Calculated properties

r2SCAN ΔSCF on r2SCAN+rVV10 geometries gives an F atom (bonded to Xe, and to Al of the surface) of intact adsorbed XeF2 on amorphous Al2O3 with 7.2 OH per nm² (coverage 0.90 per nm²) (remark: not checked against measurements; one small patch, and a learned potential made the glass; the surface is metastable, as it has a lower form; at best metastable, as a reacted form is lower) an initial-state term of ΔEB(F 1s) relative to F attached to Xe in XeF2 gas of 0.99 eV.